Computed values

La2YbRhO6 (P21/c)
functional: r2SCAN
first-neighbor distance r(Rh–O): 2.06 Å
first-neighbor distance r(Yb–O): 2.19 Å
first-neighbor distance r(La–O): 2.40 Å

BaTlClF4 (C2/m)
functional: r2SCAN
first-neighbor distance r(Tl–F): 2.13 Å
first-neighbor distance r(Tl–Cl): 2.40 Å
first-neighbor distance r(Ba–F): 2.52 Å

Al3Pt4La (R-3m)
functional: r2SCAN
first-neighbor distance r(Pt–Al): 2.50 Å
first-neighbor distance r(La–Pt): 3.16 Å

Cu6In (R-3)
functional: r2SCAN
d_NN(Cu–Cu): 2.44 Å
d_NN(In–In): 2.64 Å

Fr2Te2Se3 (C2/m)
functional: r²SCAN+rVV10
first-neighbor distance r(Te–Se): 2.79 Å
first-neighbor distance r(Fr–Se): 3.66 Å

Pt9AgIn2 (P4/mmm)
functional: r2SCAN
first-neighbor distance r(Pt–Ag): 2.81 Å
d_NN(Pt–Pt): 2.81 Å
first-neighbor distance r(Pt–In): 2.82 Å

PbPaNS2 (P4/nmm)
functional: r²SCAN+rVV10
first-neighbor distance r(Pa–N): 2.30 Å
first-neighbor distance r(Pb–S): 2.67 Å

Pu2HCl8 (P-1)
functional: r²SCAN+rVV10
first-neighbor distance r(H–Cl): 1.55 Å
first-neighbor distance r(Pu–Cl): 2.69 Å

Ba8P3NI4 (R-3m)
functional: r²SCAN+rVV10
first-neighbor distance r(Ba–N): 2.93 Å
first-neighbor distance r(Ba–P): 3.14 Å
first-neighbor distance r(Ba–I): 3.62 Å

Bi2Sc6As (P-62m)
functional: r2SCAN
first-neighbor distance r(Sc–As): 2.74 Å
first-neighbor distance r(Sc–Bi): 2.98 Å

Mg2BiSbO6 (R3)
functional: r2SCAN
first-neighbor distance r(Sb–O): 1.99 Å
first-neighbor distance r(Mg–O): 2.03 Å
first-neighbor distance r(Bi–O): 2.26 Å

TaK2RbSe4 (I-42m)
functional: r²SCAN+rVV10
first-neighbor distance r(Ta–Se): 2.41 Å
first-neighbor distance r(K–Se): 3.24 Å
first-neighbor distance r(Rb–Se): 3.38 Å

IrCaSi2 (Cmcm)
functional: r2SCAN
first-neighbor distance r(Ir–Si): 2.37 Å
first-neighbor distance r(Ca–Si): 3.12 Å

CaCu4Au (F-43m)
functional: r2SCAN
d_NN(Cu–Cu): 2.49 Å
first-neighbor distance r(Cu–Au): 2.93 Å
first-neighbor distance r(Ca–Cu): 2.94 Å

Cr2SeS2 (Immm)
functional: r2SCAN
first-neighbor distance r(Cr–S): 2.39 Å
first-neighbor distance r(Cr–Se): 2.53 Å

TaTlK2O4 (Fmm2)
functional: r2SCAN
first-neighbor distance r(Ta–O): 1.85 Å
first-neighbor distance r(Tl–O): 2.61 Å
first-neighbor distance r(K–O): 2.62 Å

C20H20I3N4O2Re (P-1)
functional: r²SCAN+rVV10
first-neighbor distance r(H–C): 1.08 Å
first-neighbor distance r(N–C): 1.35 Å
first-neighbor distance r(Re–O): 1.76 Å
d_NN(I–I): 2.94 Å

AgCu4Pa (F-43m)
functional: r2SCAN
d_NN(Cu–Cu): 2.48 Å
first-neighbor distance r(Cu–Ag): 2.94 Å
first-neighbor distance r(Pa–Cu): 2.95 Å

Ti5NbSn2 (I4/mmm)
functional: r2SCAN
first-neighbor distance r(Ti–Nb): 2.83 Å
d_NN(Ti–Ti): 2.83 Å
first-neighbor distance r(Ti–Sn): 2.92 Å

Zn3Ag9La (C2/m)
functional: r2SCAN
first-neighbor distance r(Ag–Zn): 2.63 Å
d_NN(Zn–Zn): 2.63 Å
first-neighbor distance r(La–Ag): 3.33 Å

V5Mn6Ge (Cmmm)
functional: r2SCAN
first-neighbor distance r(V–Mn): 2.57 Å
first-neighbor distance r(Mn–Ge): 2.62 Å

MoSbOF9 (P21/c)
functional: r²SCAN+rVV10
first-neighbor distance r(Mo–O): 1.64 Å
first-neighbor distance r(Mo–F): 1.80 Å
first-neighbor distance r(Sb–F): 1.86 Å

RaCo2As2O8 (R-3)
functional: r²SCAN+U
first-neighbor distance r(As–O): 1.66 Å
first-neighbor distance r(Co–O): 2.08 Å
first-neighbor distance r(Ra–O): 2.97 Å

C18H12N4O4 (P-1)
functional: r²SCAN+rVV10
first-neighbor distance r(C–H): 1.08 Å
first-neighbor distance r(C–O): 1.17 Å
first-neighbor distance r(C–N): 1.21 Å
d_NN(C–C): 1.39 Å

AgHgInBr4 (C2/m)
functional: r²SCAN+rVV10
first-neighbor distance r(In–Br): 2.50 Å
first-neighbor distance r(Ag–Hg): 2.73 Å

CsCl-type LuHg (Pm-3m)
functional: r2SCAN
first-neighbor distance r(Lu–Hg): 3.13 Å

PtFe (I41/amd)
functional: r2SCAN
first-neighbor distance r(Fe–Pt): 2.67 Å

orthorhombic AlCsH4
functional: r2SCAN
first-neighbor distance r(Al–H): 1.63 Å
first-neighbor distance r(Cs–H): 3.08 Å

Cr2SrO4 (Pnma)
functional: r²SCAN+U
first-neighbor distance r(Cr–O): 1.98 Å
first-neighbor distance r(Sr–O): 2.47 Å

Mo7Hf2Dy2O28 (C2/c)
functional: r2SCAN
first-neighbor distance r(Mo–O): 1.73 Å
first-neighbor distance r(Hf–O): 2.03 Å
first-neighbor distance r(Dy–O): 2.26 Å

PbFe(BO3)2 (R-3)
functional: r²SCAN+U
first-neighbor distance r(B–O): 1.38 Å
first-neighbor distance r(Fe–O): 2.02 Å
first-neighbor distance r(Pb–O): 2.38 Å

CePd2In4 (Pnma)
functional: r2SCAN
first-neighbor distance r(Pd–In): 2.72 Å
first-neighbor distance r(Ce–In): 3.26 Å